First-principles data

Q: What does TASK give for interstitial H near SiO$_2$ on Si-strained Si$_{0.75}$Ge$_{0.25}$(110) (0.2 Å into the Si$_{0.75}$Ge$_{0.25}$ from interface 1, 1 Si neighbours at charge +1, 1 Si at charge -1) (remark: one site in one model; its rebonding leaves an atom further out short of a bond; its depth differs with its charge; the same calculation in HSE06 missed its lab check)?
A: The transition level above valence band of Si0.75Ge0.25 (+1/-1) is 0.49 eV.